Experiment gives SSn (Pnma) a band gap of 1.07 eV. r2SCAN predicts that α-SSn has a theoretical energy gap of 1.17 eV. PBEsol predicts that CaSe2Y (space group R-3m) (+1.5% biaxial strain parallel to (0001)) has a theoretical energy gap of 0.00 eV. SCAN0 predicts that BaFeLaO6Sr (space group F-43m) (remark: not the ground state) has a theoretical energy gap of 2.87 eV. LDA predicts that Sr4Te3 (space group R-3m) (-1.6% [1-100] uniaxial strain) has a theoretical energy gap of 0.00 eV. M08-HX gives AlGa4In3P6Sb2 (space group Pm) a theoretical energy gap of 2.69 eV. HISS predicts that Ag6Au2Mn (space group P-1) (+1% [100] uniaxial strain) has a theoretical energy gap of 0.00 eV. TASK predicts that Ga3Al2P2Sb3 (space group I-4m2) has a theoretical energy gap of 0.97 eV. DD-RSH-CAM predicts that C2H6N4Se2 (space group P2_1/c) (+0.5% biaxial strain parallel to (001)) has a theoretical energy gap of 3.04 eV. HISS predicts that Co2FeMnPt8 (space group P-31m) has a theoretical energy gap of 0.00 eV. HSE03 predicts that Pb5S5SnTe (space group P3m1) (-0.5% biaxial strain parallel to (0001)) has a theoretical energy gap of 0.23 eV. HSE06 predicts that Ge4Si3 (space group C2/m) has a theoretical energy gap of 1.11 eV. r2SCAN gives AgCu2La8 (space group C2/m) (-0.8% biaxial strain parallel to (010)) a theoretical energy gap of 0.00 eV. PBEsol predicts that Cu3Ni5Ru (space group I-4m2) has a theoretical energy gap of 0.00 eV. PBEsol0 gives O1-NiO2 (+1.6% [1-100] uniaxial strain) a theoretical energy gap of 3.32 eV. As measured, HgO (Pnma) at ambient pressure has a band gap of 2.21 eV (300 K). HSE06 predicts that NaCl-type HgO (at 12 gigapascals) has a theoretical energy gap of 0.00 eV. mBEEF predicts that Au2ClF3 (space group P-1) has a theoretical energy gap of 0.42 eV. sX-LDA predicts that Br5Cs2HfI (space group I4mm) (+1% biaxial strain parallel to (110)) has a theoretical energy gap of 3.30 eV. PBE0-1/3 gives Ga3SSe2 (space group P3m1) (at 2 gigapascals) a theoretical energy gap of 2.89 eV. PBEsol0 predicts that BeP2 (space group P2_1/c) has a theoretical energy gap of 2.40 eV. HSE06 gives AsHgSbSr2 (space group Cmc2_1) (+1% biaxial strain parallel to (001)) a theoretical energy gap of 0.45 eV. HSE12 predicts that Co3FeMnNi2Pt (space group P2/m) (+1.2% biaxial strain parallel to (001)) has a theoretical energy gap of 0.00 eV. PBEsol gives RbZnCoH6 (space group P312) a theoretical energy gap of 1.69 eV. revPBE0 predicts that ST12 Ge (+3% biaxial strain in (100), no Poisson relaxation) has a theoretical energy gap of 1.31 eV. r2SCAN+D3(BJ) gives Se8TaW3 (space group Imm2) (+1.5% [100] uniaxial strain) a theoretical energy gap of 0.00 eV.